Calculated properties

- OH-terminated α-cristobalite SiO2(101) with 4.9 OH nm⁻² as single silanols, reaction O-Si(SiCl3)Cl2* + NH3 → O-SiCl2(NH2)* + SiHCl3 (co-reactant's ligand exchange; following O-H* + Si2Cl6 → O-Si(SiCl3)Cl2* + HCl; the grafted Si is bonded to one O of the surface; SiCl3 = trichlorosilyl), computational cell spanning 1.63 nm^2: HSE06-D3(BJ)//r2SCAN+rVV10 with a ωB97M-V cluster correction (remark: r2SCAN+rVV10 missed its lab check on barriers) activation barrier (from the adsorbed state) 1.03 eV, transition-state energy (relative to the separated reactants) 0.38 eV, reverse barrier (from the adsorbed products) 1.55 eV
- H-Ge(111) surface with each top Ge atom singly terminated, etch step (*Ge)3GeH + MeOH(g) → (*Ge)3Ge(OCH3) + H2(g) (MeOH replacing H), lateral cell size: 1.25 nm²: HSE06-D3(BJ)//r2SCAN+rVV10 with a ωB97M-V cluster correction (remark: r2SCAN+rVV10 missed its lab check on barriers) activation barrier (from the adsorbed state) 1.87 eV, transition-state energy (relative to the separated reactants) 1.67 eV, reverse barrier (from the adsorbed products) 1.82 eV, overall barrier (largest rise from any state to a later one, desorption included) 1.87 eV
- β-Si3N4(0001) bearing 6.0 NH2 groups and 6.0 NH groups per nm², reaction N-H* + Sb(NMe2)3 → N-Sb(NMe2)2* + HNMe2 (first ligand exchange), 1.50 nm² simulation cell: ωB97M-V//r2SCAN+rVV10 with a CCSD(T) cluster correction (remark: r2SCAN+rVV10 missed its lab check on barriers) activation barrier (from the adsorbed state) 1.02 eV, transition-state energy (relative to the separated reactants) 0.30 eV, reverse barrier (from the adsorbed products) 0.42 eV